Computed values

Within LAK on r2SCAN geometries, an O atom (bonded to 2 In and 1 Ga; 3.97 Å from the defect) at interstitial H (charge -1; as a hydroxyl; nearest metals Ga at 2.3 Å, Ga at 2.5 Å, In at 2.6 Å, Ga at 2.6 Å and In at 2.9 Å) in amorphous In-Ga oxide (In:Ga = 1:1) (remark: such values missed their lab check; a learned potential made the glass; metals trap two of the electrons, and in HSE06 such forms are almost never as stable as charge +1; includes a lasting rearrangement of the glass) is found to have a ¹⁷O quadrupole coupling constant (C_Q) of 6.73 MHz.
An O atom (bonded to 2 Ga and 1 Zn at 1.82 to 1.95 Å) in amorphous Ga-Zn mixed oxide with a molar Ga-to-Zn ratio of 2:1 (non-defective cell, melt-quench realization 4) was studied in HSE06 on r2SCAN geometries (remark: such values missed their lab check; a learned potential made the glass), where its ¹⁷O quadrupole coupling constant (C_Q) equals 5.83 MHz.
An O atom (bonded to 3 In and 1 Zn; 3.76 Å from the defect) at an O vacancy holding one H (charge -1; as H on metal; the missing O was bonded to 1 In and 2 Zn; nearest metals Zn at 1.9 Å, Zn at 2.0 Å, In at 2.4 Å, In at 2.7 Å and Zn at 2.8 Å) in amorphous mixed oxide of indium, gallium and zinc in the atomic proportions 5:1:6 was studied in r2SCAN (remark: such values missed their lab check; a learned potential made the glass; metals trap two of the electrons, and in HSE06 such forms are almost never as stable as charge +1), where its ¹⁷O quadrupole coupling constant (C_Q) equals 1.22 MHz and its EFG asymmetry parameter η equals 0.57.
An O atom (bonded to 3 In and 1 Ga at 1.94 to 2.21 Å) in amorphous mixed oxide of indium, gallium and zinc in the atomic proportions 10:1:1 (non-defective cell, melt-quench realization 6) was studied in HSE06 on r2SCAN geometries (remark: such values missed their lab check; a learned potential made the glass), where its ¹⁷O quadrupole coupling constant (C_Q) equals -2.10 MHz.
Within HSE06 on r2SCAN geometries, an O atom (bonded to 2 Ga; to 3 Ga without the defect; 3.03 Å from the defect) at interstitial H (charge -1; as H on metal; nearest metals Ga at 1.5 Å, Ga at 2.4 Å, Ga at 2.8 Å, Ga at 3.1 Å and Ga at 3.3 Å) in amorphous mixed oxide of indium, gallium and zinc in the atomic proportions 2:3:1 (remark: such values missed their lab check; a learned potential made the glass; usually not the lowest form at this charge; includes a lasting rearrangement of the glass) is found to have a ¹⁷O quadrupole coupling constant (C_Q) of -4.82 MHz.
An O atom (bonded to 1 In and 2 Ga; 3.30 Å from the defect) at an O vacancy (charge +2; the missing O was bonded to 1 In and 2 Ga; nearest metals Ga at 2.1 Å, Ga at 2.4 Å, Ga at 2.8 Å, In at 3.2 Å and Ga at 3.4 Å) in amorphous In-Ga mixed oxide with a molar In-to-Ga ratio of 1:2 was studied in LAK on r2SCAN geometries (remark: such values missed their lab check; a learned potential made the glass; includes a lasting rearrangement of the glass; the sign means little, as η is near 1), where its ¹⁷O quadrupole coupling constant (C_Q) equals 3.91 MHz.
An O atom (bonded to 3 In; 3.43 Å from the defect) at an O vacancy holding two H (charge 0; as two H on metals; the missing O was bonded to 3 In and 1 Ga; nearest metals In at 2.1 Å, Ga at 2.2 Å, In at 2.3 Å, In at 2.4 Å and In at 3.3 Å) in amorphous In-Ga mixed oxide with a molar In-to-Ga ratio of 3:1 was studied in LAK on r2SCAN geometries (remark: such values missed their lab check; a learned potential made the glass), where its ¹⁷O quadrupole coupling constant (C_Q) equals 3.66 MHz.
An O atom (bonded to 1 Ga and 3 Zn; to 1 Ga and 2 Zn without the defect; 3.42 Å from the defect) at an O vacancy (charge +2; the missing O was bonded to 1 Ga and 2 Zn; nearest metals Zn at 1.7 Å, Ga at 2.6 Å, Zn at 3.1 Å, Zn at 3.2 Å and Ga at 3.3 Å) in amorphous Ga-Zn mixed oxide with a molar Ga-to-Zn ratio of 1:2 was studied in r2SCAN (remark: such values missed their lab check; a learned potential made the glass; the sign means little, as η is near 1), where its ¹⁷O quadrupole coupling constant (C_Q) equals -3.38 MHz and its EFG asymmetry parameter η equals 1.
Within r2SCAN, an O atom (bonded to 1 In, 1 Ga and 1 Zn; 2.03 Å from the defect) at interstitial H (charge -1; as a hydroxyl; nearest metals Zn at 2.2 Å, Ga at 2.2 Å, In at 2.7 Å, Zn at 2.8 Å and Ga at 3.1 Å) in amorphous mixed oxide of indium, gallium and zinc in the atomic proportions 1:2:1 (remark: such values missed their lab check; a learned potential made the glass; metals trap two of the electrons, and in HSE06 such forms are almost never as stable as charge +1) is found to have a ¹⁷O quadrupole coupling constant (C_Q) of 4.34 MHz and an EFG asymmetry parameter η of 0.20.
An O atom (bonded to 1 In and 3 Zn; 2.87 Å from the defect) at an O vacancy holding one H (charge +1; as H on metal; the missing O was bonded to 2 In and 1 Zn; nearest metals Zn at 2.0 Å, In at 2.1 Å, In at 2.5 Å, Zn at 2.8 Å and Zn at 3.2 Å) in amorphous In-Zn mixed oxide with a molar In-to-Zn ratio of 1:5 was studied in HSE06 on r2SCAN geometries (remark: such values missed their lab check; a learned potential made the glass), where its ¹⁷O quadrupole coupling constant (C_Q) equals -2.26 MHz.
An O atom (bonded to 1 Ga and 3 Zn; 3.76 Å from the defect) at interstitial H (charge -1; as H on metal; nearest metals Zn at 1.7 Å, Zn at 1.7 Å, Ga at 3.1 Å, Ga at 3.2 Å and Ga at 3.4 Å) in amorphous Ga-Zn mixed oxide with a molar Ga-to-Zn ratio of 1:1 was studied in HSE06 on r2SCAN geometries (remark: such values missed their lab check; a learned potential made the glass; usually not the lowest form at this charge), where its ¹⁷O quadrupole coupling constant (C_Q) equals -2.66 MHz.
An O atom (bonded to 3 In and 1 Zn; 3.17 Å from the defect) at an O vacancy holding one H (charge -1; as H on metal; the missing O was bonded to 2 In and 2 Zn; nearest metals Zn at 2.1 Å, Zn at 2.2 Å, In at 2.5 Å, In at 2.5 Å and In at 3.2 Å) in amorphous In-Zn mixed oxide with a molar In-to-Zn ratio of 2:1 was studied in r2SCAN (remark: such values missed their lab check; a learned potential made the glass; the structure isn't a minimum in HSE06; it may ionize in a larger cell; metals trap two of the electrons, and in HSE06 such forms are almost never as stable as charge +1; includes a lasting rearrangement of the glass), where its ¹⁷O quadrupole coupling constant (C_Q) equals 2.28 MHz and its EFG asymmetry parameter η equals 0.51.
Within LAK on r2SCAN geometries, an O atom (bonded to 1 In, 2 Ga and 1 Zn; to 1 In, 1 Ga and 1 Zn without the defect; 3.13 Å from the defect) at an O vacancy (charge 0; the missing O was bonded to 3 Ga; nearest metals Ga at 1.5 Å, Ga at 1.6 Å, Ga at 2.6 Å, Ga at 3.5 Å and Zn at 3.5 Å) in amorphous mixed oxide of indium, gallium and zinc in the atomic proportions 1:4:1 (remark: such values missed their lab check; a learned potential made the glass) is found to have a ¹⁷O quadrupole coupling constant (C_Q) of 2.43 MHz.
Within HSE06 on r2SCAN geometries, an O atom (bonded to 1 In, 1 Ga and 1 Zn; 2.93 Å from the defect) at an O vacancy holding one H (charge +1; as H on metal; the missing O was bonded to 1 In, 1 Ga and 2 Zn; nearest metals In at 2.0 Å, Zn at 2.1 Å, Zn at 2.3 Å, Ga at 2.5 Å and In at 3.6 Å) in amorphous mixed oxide of indium, gallium and zinc in the atomic proportions 3:2:1 (remark: such values missed their lab check; a learned potential made the glass; includes a lasting rearrangement of the glass) is found to have a ¹⁷O quadrupole coupling constant (C_Q) of 4.61 MHz.
Within r2SCAN, an O atom (bonded to 3 In and 1 Ga; 3.09 Å from the defect) (the lower in coupling of 2 such) at an O vacancy holding one H (charge +1; as H on metal; the missing O was bonded to 2 In and 1 Ga; nearest metals Ga at 1.9 Å, In at 2.1 Å, In at 2.7 Å, In at 3.3 Å and In at 3.5 Å) in amorphous In-Ga mixed oxide with a molar In-to-Ga ratio of 2:1 (remark: such values missed their lab check; a learned potential made the glass) is found to have a ¹⁷O quadrupole coupling constant (C_Q) of 2.27 MHz and an EFG asymmetry parameter η of 0.42.
Within r2SCAN, an O atom (bonded to 4 Zn; 2.97 Å from the defect) at an O vacancy (charge 0; the missing O was bonded to 4 Zn; nearest metals Zn at 1.2 Å, Zn at 1.5 Å, Zn at 2.6 Å, Zn at 3.0 Å and Zn at 3.0 Å) in amorphous In-Zn mixed oxide with a molar In-to-Zn ratio of 1:3 (remark: such values missed their lab check; a learned potential made the glass; it may ionize in a larger cell; includes a lasting rearrangement of the glass) is found to have a ¹⁷O quadrupole coupling constant (C_Q) of -2.37 MHz and an EFG asymmetry parameter η of 0.22.
An O atom (bonded to 2 Ga and 1 Zn; to 2 Ga and 2 Zn without the defect; 1.92 Å from the defect) at an O vacancy (charge +2; the missing O was bonded to 1 Ga and 3 Zn; nearest metals Ga at 2.0 Å, Zn at 2.1 Å, Zn at 2.7 Å, Zn at 2.8 Å and Ga at 3.4 Å) in amorphous mixed oxide of indium, gallium and zinc in the atomic proportions 1:3:6 was studied in r2SCAN (remark: such values missed their lab check; a learned potential made the glass), where its ¹⁷O quadrupole coupling constant (C_Q) equals 5.91 MHz and its EFG asymmetry parameter η equals 0.81.
An O atom (bonded to 4 Zn; 3.38 Å from the defect) at interstitial H (charge +1; as a hydroxyl; nearest metals Zn at 2.4 Å, Zn at 2.4 Å, Zn at 2.5 Å, Zn at 2.6 Å and Zn at 2.8 Å) in amorphous Ga-Zn mixed oxide with a molar Ga-to-Zn ratio of 1:5 was studied in LAK on r2SCAN geometries (remark: such values missed their lab check; a learned potential made the glass; includes a lasting rearrangement of the glass; the sign means little, as η is near 1), where its ¹⁷O quadrupole coupling constant (C_Q) equals -1.03 MHz.
Within LAK on r2SCAN geometries, an O atom (neighbours Ga at 1.89 Å (which has 4 O), Zn at 1.93 Å (3 O), Ga at 1.96 Å (5 O); 2.99 Å from the defect) at an O vacancy (charge 0; the missing O was bonded to 2 Ga and 1 Zn; nearest metals Ga at 1.5 Å, Ga at 1.6 Å, Zn at 1.9 Å, Ga at 3.5 Å and Zn at 3.5 Å) in amorphous mixed oxide of indium, gallium and zinc in the atomic proportions 1:3:2 (remark: such values missed their lab check; a learned potential made the glass) is found to have a ¹⁷O quadrupole coupling constant (C_Q) of 4.74 MHz and an EFG asymmetry parameter η of 0.23.
Within HSE06 on r2SCAN geometries, an O atom (bonded to 4 In at 2.06 to 2.32 Å) in amorphous mixed oxide of indium, gallium and zinc in the atomic proportions 4:1:1 (non-defective cell, melt-quench realization 5) (remark: such values missed their lab check; a learned potential made the glass; the sign means little, as η is near 1) is found to have a ¹⁷O quadrupole coupling constant (C_Q) of 2.12 MHz.
An O atom (bonded to 2 Ga and 1 Zn; 2.68 Å from the defect) at interstitial H (charge -1; as a hydroxyl; nearest metals Ga at 2.4 Å, Ga at 2.6 Å, Zn at 2.6 Å, Ga at 2.7 Å and Zn at 2.9 Å) in amorphous Ga-Zn mixed oxide with a molar Ga-to-Zn ratio of 5:1 was studied in r2SCAN (remark: such values missed their lab check; a learned potential made the glass; metals trap two of the electrons; includes a lasting rearrangement of the glass; the sign means little, as η is near 1), where its ¹⁷O quadrupole coupling constant (C_Q) equals 4.82 MHz and its EFG asymmetry parameter η equals 0.90.
Within LAK on r2SCAN geometries, an O atom (bonded to 4 Ga; 2.34 Å from the defect) at an O vacancy (charge 0; the missing O was bonded to 3 Ga; nearest metals Ga at 1.4 Å, Ga at 1.7 Å, Ga at 2.5 Å, Ga at 3.3 Å and Ga at 3.4 Å) in Ga₂O₃ with an amorphous structure (remark: such values missed their lab check; a learned potential made the glass) is found to have a ¹⁷O quadrupole coupling constant (C_Q) of 2.47 MHz.
Within LAK on r2SCAN geometries, an O atom (bonded to 1 In, 1 Ga and 1 Zn; 3.06 Å from the defect) (the lower in coupling of 2 such) at an O vacancy holding one H (charge -1; as H on metal; the missing O was bonded to 2 In and 2 Zn; nearest metals Zn at 1.8 Å, Zn at 2.0 Å, In at 2.1 Å, In at 2.6 Å and Zn at 3.8 Å) in InGaZnO₄ with an amorphous structure (remark: such values missed their lab check; a learned potential made the glass; it may ionize in a larger cell; metals trap two of the electrons, and in HSE06 such forms are almost never as stable as charge +1) is found to have a ¹⁷O quadrupole coupling constant (C_Q) of 4.31 MHz.
Within LAK on r2SCAN geometries, an O atom (bonded to 4 In; 3.92 Å from the defect) at an O vacancy holding one H (charge -1; as H on metal; the missing O was bonded to 4 In; nearest metals In at 1.9 Å, In at 2.2 Å, In at 2.4 Å, In at 2.4 Å and In at 3.4 Å) in In₂O₃ with an amorphous structure (remark: such values missed their lab check; a learned potential made the glass; it may ionize in a larger cell; metals trap two of the electrons, and in HSE06 such forms are almost never as stable as charge +1; includes a lasting rearrangement of the glass; the sign means little, as η is near 1) is found to have a ¹⁷O quadrupole coupling constant (C_Q) of -2.49 MHz.
Within HSE06 on r2SCAN geometries, an O atom (of a hydroxyl; neighbours Zn at 2.05 Å (which has 5 O), Zn at 2.09 Å (5 O), In at 2.27 Å (6 O); H at 1.014 Å; 1.01 Å from the defect) at interstitial H (charge -1; as a hydroxyl; nearest metals Zn at 2.2 Å, In at 2.4 Å, In at 2.6 Å, Zn at 2.7 Å and Zn at 2.8 Å) in amorphous mixed oxide of indium, gallium and zinc in the atomic proportions 2:1:3 (remark: such values missed their lab check; a learned potential made the glass; it may ionize in a larger cell; metals trap two of the electrons, and in HSE06 such forms are almost never as stable as charge +1) is found to have a ¹⁷O quadrupole coupling constant (C_Q) of -3.89 MHz and an EFG asymmetry parameter η of 0.27.
An O atom (bonded to 1 In, 1 Ga and 2 Zn; 4.00 Å from the defect) at interstitial H (charge -1; as a hydroxyl; nearest metals In at 2.5 Å, In at 2.6 Å, In at 2.6 Å, Ga at 2.7 Å and Zn at 3.0 Å) in amorphous mixed oxide of indium, gallium and zinc in the atomic proportions 5:1:3 was studied in r2SCAN (remark: such values missed their lab check; a learned potential made the glass; it may ionize in a larger cell; metals trap two of the electrons, and in HSE06 such forms are almost never as stable as charge +1), where its ¹⁷O quadrupole coupling constant (C_Q) equals -2.71 MHz and its EFG asymmetry parameter η equals 0.62.
An O atom (bonded to 2 In and 2 Zn; to 1 In and 2 Zn without the defect; 3.66 Å from the defect) at interstitial H (charge -1; as a hydroxyl; nearest metals In at 2.4 Å, Zn at 2.5 Å, In at 2.7 Å, In at 2.9 Å and In at 2.9 Å) in amorphous In-Zn oxide (In:Zn = 5:1) was studied in r2SCAN (remark: such values missed their lab check; a learned potential made the glass; it may ionize in a larger cell; metals trap two of the electrons, and in HSE06 such forms are almost never as stable as charge +1), where its ¹⁷O quadrupole coupling constant (C_Q) equals 2.03 MHz and its EFG asymmetry parameter η equals 0.52.